Simulation summary

r2SCAN gives melilite-type ZnSr₂Ge₂OS₆ a Bader volume averaged over Sr sites of 18.9 Å^3, a Bader volume averaged over Zn sites of 12.8 Å^3, a Bader volume averaged over Ge sites of 12.2 Å^3, a Bader volume averaged over O sites of 15.8 Å^3 and a Bader volume averaged over S sites of 30.8 Å^3.